DFT results

We ran PBEsol+DMFT on a (100) surface slab of Ir3Co intermetallic (about 8 Å thick) and found that its maximum PM-phase persistent d-shell moment is 1.133 Bohr magnetons, its instantaneous d-shell moment (maximum over sites) is 1.746 Bohr magnetons and its mass enhancement m*/m is 1.593.

When dinickel germanide (P63/mmc, no. 194) is calculated with PBEsol+DMFT, the maximum PM-phase persistent d-shell moment is 0.085 Bohr magnetons and the instantaneous d-shell moment (maximum over sites) is 0.995 Bohr magnetons.